DFT (r2SCAN) predicts that B_Zr in a-ZrB₂ (site-averaged) (remark: not checked against measurements; a learned potential made the glass; some hops differ from the host atom's; some hops don't start from their lowest state; sites were chosen for an easy hop of the host's atom) has a binding energy with an adjacent zirconium vacancy, positive when binding is favorable of -0.16 eV and an excess activation energy of vacancy-mediated hopping over Zr's own (hop barrier difference less vacancy binding) of -0.29 eV.

DFT (r2SCAN) predicts that K_Zr in a-Zr₄₁Si₁₁N₄₈ (site-averaged) (remark: not checked against measurements; a learned potential made the glass; only 2 sites gave a value; sites were chosen for an easy hop of the host's atom) has a binding energy with an adjacent zirconium vacancy, positive when binding is favorable of -0.16 eV, an energy barrier for hopping into an adjacent Zr vacancy of 0.69 eV and an excess activation energy of vacancy-mediated hopping over Zr's own (hop barrier difference less vacancy binding) of -1.48 eV.